Simulation summary

* pristine TiN(100), reaction [CH3O]* + Ru(EtCp)2 → EtCp* + [CH3O]Ru(EtCp) (Ru(EtCp)2 = bis(ethylcyclopentadienyl)ruthenium) at a full inhibitor layer of trimethoxy(propyl)silane (bound by Si(nPr)(OMe)3 → SiC5H13O2* + CH3O*; 1.7 per nm²), less one molecule per cell,, 1.78 nm² cell: r²SCAN+rVV10 (remark: an unconfirmed saddle; its electronic state is in doubt) Bader net atomic charge of the reacting Ti at the saddle point 1.85 e, Bader net atomic charge of the reacting O at the saddle point -1.18 e, Bader net atomic charge of the reacting Ru at the saddle point 0.68 e